DFT results

amorphous In-Ga-Zn oxide (In:Ga:Zn = 1:3:6), Zn atom (neighbours O at 1.92, 2.09 and 2.15 Å; H at 1.62 Å; nearest metal Ga at 2.85 Å; 1.62 Å from the defect) at an O vacancy holding one H (charge -1; as H on metal; the missing O was bonded to 3 In and 1 Zn; nearest metals In at 2.1 Å, Zn at 2.3 Å, In at 2.4 Å, In at 2.4 Å and In at 3.1 Å) | HSE06 ΔSCF on r²SCAN geometries (remark: not checked against measurements; a learned potential made the glass; it may ionize in a larger cell; metals trap two of the electrons, and in HSE06 such forms are almost never as stable as charge +1; without the cell's charged background, about 0.2 eV higher per unit of positive charge) | zinc 2p core-level binding energy minus its mean value in the film without defects 0.30 eV
In-Zn-O in the amorphous phase (In:Zn at. ratio 1:2), Zn atom (neighbours O at 1.90, 1.91 and 1.93 Å; nearest metal Zn at 2.97 Å; 2.21 Å from the defect) at an O vacancy (charge +2; the missing O was bonded to 3 In and 1 Zn; nearest metals In at 2.2 Å, Zn at 2.2 Å, In at 2.5 Å, In at 2.5 Å and Zn at 3.2 Å) | LAK ΔSCF on r²SCAN geometries (remark: not checked against measurements; a learned potential made the glass; includes a lasting rearrangement of the glass; without the cell's charged background, about 0.2 eV higher per unit of positive charge) | zinc 2p core-level binding energy minus its mean value in the film without defects 0.70 eV